Calculated properties

Sr₂Sc₂(B₂O₅)(BO₃)₂ [P1̄]
functional: DFT-HSE06
calculated band gap: 6.47 eV

B35 CoSn
functional: DFT-r2SCAN
volume: 17.1 Å³ per atom

Y₈As₃S₄(010) [C2/m]
functional: DFT-r2SCAN
surface energy: 0.71 J/m²

Cd2Sn2SbAs3 [C2], start: HSE06
functional: G0W0@HSE06
least direct gap by G0W0 from HSE06: 0.18 eV
excess of the least direct gap over the band gap by G0W0 from HSE06: 0.00 eV

Rb₂NaAu₂ [Immm]
functional: DFT-r2SCAN
bulk modulus: 12 GPa

YCuW₂O₈ [P2/c]
functional: DFT-r2SCAN
electronic permittivity by r2SCAN: 6.10

K₁₆Na₁₆ZrO₃(TeO₃)₁₅ [P3]
functional: DFT-HSE06
calculated band gap: 4.18 eV

AgCu₂PSe₄ [I4̄2m]
functional: the study of doping limits (r²SCAN, against HSE06's band edges)
n-type doping limit below the conduction-band bottom: 0.81 eV
p-type doping limit above the valence-band top: -0.75 eV